1. WS2, doped with 10^20.54 cm⁻³ Nb, grown at 1100 °C with anion share 0.6: VASP (PBEsol with hybrid band edges) (remark: an upper limit) log10 of the compensating charge density in cm⁻³ 12